DFT results

r²SCAN run on V_Zn near the a-HfO2/a-InGaZn4O7 interface, within non-crystalline InGaZn4O7, 2.2 Å from interface no. 1 (remark: one site in one model; the glass itself may hold the carrier; the defect moves or rebonds away from this site; includes a wider rearrangement of the stack; the same calculation in HSE06 missed its lab check) finished: ε(+1/-2) − E_VBM, a-InGaZn4O7 = 0.38 eV
HISS run on O vacancy near the amorphous Al2O3/amorphous InGaZn4O7 interface, 5.0 Å from interface 1 in a-InGaZn4O7, coordinated by 1 Ga and 3 Zn (remark: one site in one model; a metastable level in HSE06; the glass itself may hold the carrier; includes a wider rearrangement of the stack; a lower structure may be missing; the same calculation in HSE06 missed its lab check) finished: ε(+2/+1) − E_VBM, a-InGaZn4O7 = 3.17 eV